Computed values

compound & case & functional & remark & result \\
\hline
RuAl(110) (clean surface) & O atom (in CO; bonded to C; one of 2 alike) of reacted W(CO)6 (split into C4O4W (on Al and Ru) and 2 × CO (on Ru)), coverage 1.00 × 10¹⁴ cm⁻² & r²SCAN+rVV10 & other products may be lower & bonded O–C distance 1.15 angstrom; height above the topmost non-hydrogen atom of the adsorbate-free surface 3.1 angstrom \\
hydroxylated (-111) surface of monoclinic HfO2 with 2.3 terminal and 2.3 bridging OH groups per nm² & O atom (bonded to C, and to Hf of the surface) of intact adsorbed EtCOOH, coverage 0.76 × 10¹⁴ cm⁻² & r²SCAN+rVV10 & at best metastable, as a reacted form is lower & bonded O–C distance 1.25 angstrom; oxygen–hafnium bond distance to the surface 2.19 angstrom; height above the topmost non-hydrogen atom of the adsorbate-free surface 0.4 angstrom \\
bare Mo(110) & O atom (in CO; bonded to C, and to 2 Mo of the surface) of the adsorbed product of the step Ru(dmbd)(CO)3 → Ru(dmbd)(CO)2* + CO* (dmbd = 2,3-dimethylbutadiene), coverage 0.89 per nm² & r²SCAN+rVV10 & the product may have lower forms & bonded O–C distance 1.28 angstrom; shortest adsorbate–surface O–Mo distance 2.30 angstrom; maximum O–Mo bond distance to the substrate 2.32 angstrom; height above the topmost non-hydrogen atom of the adsorbate-free surface 1.9 angstrom \\
amorphous SiO2 with 4.1 Si-CH3 groups/nm² & O atom (in C3H6O2; bonded to C, and to Si of the surface) of reacted EtCOOH (turned into C4H9O2 (with CH3 from the slab, on Si)), coverage 0.69 × 10¹⁴ cm⁻² & r²SCAN+rVV10 & one small patch, and a learned potential made the glass; other products may be lower & bonded O–C distance 1.44 angstrom; oxygen–silicon bond distance to the surface 1.62 angstrom; height above the topmost non-hydrogen atom of the adsorbate-free surface -0.5 angstrom \\